First-principles data

## α-cristobalite SiO2(101) with a single-silanol density of 4.9 nm⁻², reaction O-H* + BCl3 + MeNH2 → O-BCl2* + MeNH2·HCl (first ligand exchange), simulation cell of area 1.63 nm²
r²SCAN+rVV10 results
remark: the saddle covers only a later part of the step
TS bond length of the new B-O bond: 1.36 Å
TS bond length of the scissile O-H bond: 4.67 Å
TS bond length of the scissile B-Cl bond: 2.26 Å